{"compound": "monatomic nitrogen adsorbed on the (110) facet of CoAl terminated by both Al and Co after uptake of 14.3 oxygen adatoms per square nanometer", "system": "surface cell area 0.91 nm²", "method": "RPBE//rev-vdW-DF2", "remark": "the same calculation in rev-vdW-DF2 missed its lab check on clean surfaces; the surface itself rearranges; the layer rearranges into a lower form than its reference; an adsorbed state may be short-lived; may include a further rebuilding of the surface; the layer is metastable", "formation energy ΔEf with respect to gaseous NH3 and H2 [eV]": 1.21, "change in adsorption energy relative to the clean surface (positive = weaker binding) [eV]": 0.60}
{"compound": "an O vacancy near the interface of orthorhombic HfO2(100) on amorphous SiO2", "system": "3.3 Å into the amorphous SiO2 from interface 2, at a site bonded to 2 Si, Fermi level at the VBM of orthorhombic HfO2, against O2 molecules", "method": "HISS", "remark": "one site in one model; not checked against measurements", "formation energy for a defect charge of +2 [eV]": 1.56, "formation energy for a defect charge of +1 [eV]": 4.43, "formation energy for a defect charge of 0 [eV]": 5.87}